Calculated properties

CoF2 + O⁻ channel of DEA to gaseous CoOF2 by r2SCAN-D4//ωB97X-D3(BJ) (remark: not checked against measurements) → thermochemical threshold Eth(0 K) 1.53 eV
gaseous Ga(vinyl)3⁻, doublet, anion of: trivinylgallium by ωB97X-D3(BJ) → zero point energy (ZPE) 3.356 eV
monoclinic O2Zr [P21/c], nearest-neighbor F_{O}–N_{O} pair, charge 0, on the O site with 3 Zr at 2.05 to 2.16 Å and the O site with 4 Zr at 2.15 to 2.27 Å by r²SCAN (remark: such values missed their lab check, which had only other elements) → zirconium 3d initial-state core-level shift (CLS) in binding energy with respect to the pristine crystal, for the one atom with the lower value among 2 inequivalent types 1.8 Å from the center of the defect -0.17 eV, initial-state chemical shift of the zirconium 3d binding energy, referenced to the perfect lattice, for the atom with the higher value of 2 distinct kinds lying 1.8 Å from the centre of the defect -0.04 eV, initial-state chemical shift of the zirconium 3d binding energy for one atom 2.8 Å from the centre of the defect, referenced to the perfect lattice -0.16 eV, initial-state chemical shift of the zirconium 3d binding energy for one atom 3.1 Å from the centre of the defect, referenced to the perfect lattice -0.22 eV, initial-state chemical shift of the zirconium 3d binding energy for one atom 3.3 Å from the centre of the defect, referenced to the perfect lattice 0.14 eV
cubic AsB, C_{As} defect, charge -1 by PBEsol (remark: from a small supercell, whose images affect the defect strongly) → diagonal element of the isotropic on-site force-constant matrix of C 19.0 eV/Å²
5-layer stack of BN in Ab Ca Ab Bc Cb stacking, sites lettered from the bottom, anions in capitals by r2SCAN+rVV10 → lattice constant (fixed at the monolayer value) 2.498 Å
hydrolytic Si–O cleavage facilitated by aqueous F⁻ in a SiF3-OSiH3 cluster representing SiO2, 3 further explicit waters, etchant at 1 mol/L, associative path by PBE0-D3(BJ)/SMD//B3LYP-D4 (remark: this method missed its lab check) → Gibbs free energy change from the separated reactants to the fourth intermediate (an adduct) at 25 °C -14.2 kJ mol⁻¹, ΔG(INT5, adduct) at 25 °C relative to separated reactants 21.9 kJ mol⁻¹, Gibbs free energy of TS6 (Si-O bond cleavage) relative to the separated reactants at 25 °C 24.8 kJ mol⁻¹, ΔG of the product complex vs. separated reactants (25 °C) -8.8 kJ mol⁻¹
bcc W Σ3[1-10](774)/(558) ATGB by RPBE (remark: the same calculation in r2SCAN missed its lab check) → GB energy 2.213 J m-2
MeCHO adsorbed on hydroxylated anatase TiO2(001), with 4.7 terminal OH per nm², coverage 0.78 per nm², intact by rev-vdW-DF2//r2SCAN+rVV10 (remark: not checked against measurements; the real surface's reconstruction is left out; at best metastable, as a reacted form is lower in r2SCAN+rVV10) → electronic adsorption energy ΔE_ads, exothermic negative -0.54 eV
ordered Hf0.5Zr0.5O2 [Pc], Cu_{Hf} defect, polar orthorhombic phase, Hf and Zr in alternate (001) planes, charge -1, spin 1, about C1 symmetry by r2SCAN on HSE06 geometries → net unpaired spin on all copper atoms combined 0.96 electrons, net unpaired spin on all hafnium atoms combined 0.00 electrons, net unpaired spin on all oxygen atoms combined 1.04 electrons, net unpaired spin on all zirconium atoms combined 0.00 electrons
K adatom on a free-standing 1T-PtSe2 monolayer containing a single top-layer Se vacancy by HSE06+rVV10 on r2SCAN+rVV10 geometries (remark: the same calculation in r2SCAN+rVV10 missed its lab check; may not be converged) → energy of the transition state for crossing the sheet, with the free atom as zero 1.53 eV, energy relative to an adatom on the pristine sheet at the transition state for passing through 3.47 eV
a-SiO2 with 4.1 surface OH sites per nm², band of the antisymmetric deformation of CH3 bonded to N (4 modes per cell) at the reacting site before the step O-H* + O-SiMe2(NMe2)* → (O)2SiMe2* + HNMe2 (earlier: SiMe2(NMe2)2 binds at O-H and loses NMe2 as HNMe2), 1.5 nm² cell by PBEsol (remark: not checked against measurements; one small patch, and a learned potential made the glass; rough, from few k-points) → per-cell infrared absorption intensity summed over x and y in the surface plane 56 km/mol
FSG (SiOF) with 7 at.% F (modeled as Si36F8O68), one Xe atom, at one cell's bottleneck, in a ring of 7 Si and 7 O atoms, centred 2.47 Å from the nearest atom of the undisturbed glass, closest contact Xe to O 2.94 Å by r2SCAN+rVV10 (remark: the glass is a bond-switching model) → distance covered in the barrier-crossing hop 3.3 Å, greatest start-to-end displacement of an atom of the glass matrix in the activated hop 0.5 Å, single-hop migration barrier from the shallower site (coarser settings) 0.20 eV, single-hop migration barrier from the deeper site (coarser settings) 0.97 eV